| Crystal | Symmetry | Method | Formation energy [eV/atom] |
|---|---|---|---|
| orthorhombic BaMgAl₂Si | Imm2, #44 | DFT-PBEsol | -0.28 |